Simulation summary

Compound & Space group & Theory & Volume per atom [Å³ per atom] \\
\hline
SrCaNCl & No. 186 & PET-MAD-S 1.6 (machine-learned potential) & 21 \\
Cs3Au2I & No. 123 & MS-PBEl & 48 \\